DFT results

HSE06 gives HgLiFrS2 in I-4m2 (sheared by +1.5% between the [110] and [001] axes) a theoretical energy band gap of 2.06 eV.

PBEsol+DMFT predicts that GaAl2Co3 in P-3m1 has a largest persistent d-electron local moment in the paramagnet of 0.163 μ_B, a largest equal-time local magnetic moment of any d shell of 1.333 μ_B and a ratio of the quasiparticle effective mass to the band mass of 1.421.

HSE06 gives Zr4C3N in P4/mmm a DOS within ~0.2 eV of EF of 0.166 states/eV per atom.

r2SCAN predicts that SrSbH in R3m has a V/N of 26.7 A^3/atom.

evGW@r2SCAN gives Pb2K2S3 in C2/m a theoretical energy band gap of 2.37 eV.

TPSS predicts that ordered Zn0.5Cd0.5S in P-4m2 has a mixing enthalpy with respect to F-43m ZnS and F-43m CdS of 17.18 meV atom⁻¹.

r2SCAN+D3(BJ) gives Hf3STe2Se3 in P1 a heat of formation of -1.41 eV atom⁻¹.

r2SCAN predicts that SrMgAu2Ge2 in P-3m1 has an electron-phonon resistivity at 300 K of 42.7 μΩ cm.

PBEsol gives CdLaIn4 in P4/mmm a V/N of 25.6 A^3/atom.

r2SCAN gives NbZrCB in P4/mmm an in-plane ρλ product of 25.78 10⁻¹⁶ Ω m² and a c-axis resistivity–mean free path product of 22.90 10⁻¹⁶ Ω m².

SOGGA gives ordered In0.6Ga0.4P0.4Sb0.6 in R3m (remark: without LO-TO splitting) a top zone-centre optical mode of 314 cm^-1.

AM05 gives InCuNiRh in F-43m a V/N of 13.7 A^3/atom.

PBEsol gives ZnLiBa4 in P4/mmm (remark: without LO-TO splitting) a top zone-centre optical mode of 238 cm^-1.

PBEsol predicts that ordered Cd0.2Hg0.2Zn0.6Te in R3m has a V/N of 30.4 A^3/atom.

PBEsol predicts that AlFe4VSi2 in R-3m (biaxially strained by -0.75% in the (10-10) plane) (remark: without LO-TO splitting) has a top zone-centre optical mode of 401 cm^-1.

PBEsol predicts that ordered Sc0.5In0.25Al0.25N in R3m (biaxially strained by +2.25% in the (0001) plane) has a V/N of 11.2 A^3/atom.

r2SCAN gives RuSrSi3 in I4mm a mass density of 4.995 g/cc, an average nearest-neighbor distance of 2.543 Å, an a of 4.227 Å, a c lattice constant of 10.16 Å and an average first-shell bond length around the Si site of 2.492 Å.

PBEsol on HSE06 bands+SOC gives RhScTe in F-43m a μn (directional avg., T = 300 K) of 132.6 cm²/(V s) and a hole mobility at room temperature averaged over x, y and z of 558.6 cm²/(V s).

optB86b-vdW gives CaAuSb in P63mc (+2.4% uniaxial strain along [1-100]) a theoretical energy band gap of 0.00 eV.

SG4 gives alpha-IrV (ε_[010] = +2.4%, uniaxial) (remark: without LO-TO splitting) a top zone-centre optical mode of 339 cm^-1.

r2SCAN predicts that ordered Mg0.8Zn0.2S0.6Se0.4 in R3m (biaxially strained by +1% in the (0001) plane) has a relative change in the (0001) interplanar spacing of -0.719 %.

PBEsol gives monoclinic KO3Cl an incompressibility of 17 GPa.

r2SCAN predicts that Ca3PBr3 in Pm-3m (ε_[001] = -0.5%, uniaxial) has a mass density of 3.230 g/cc, an average nearest-neighbor distance of 2.920 Å, a shortest Ca nearest-neighbour distance of 2.918 Å, a longest center-to-vertex distance in the Ca coordination polyhedron of 2.934 Å and an average Poisson strain of 0.062 %.

PBEsol gives CuZnV2 in P4mm (constrained to the V2AuCu lattice) a 300 K lattice-scattering resistivity in the basal plane of 31.26 μΩ cm, a phonon contribution to the c-axis resistivity at room temperature of 105.9 μΩ cm, an electron-phonon coupling constant λ of 0.884 and an electron mean free path at room temperature of 2.053 nm.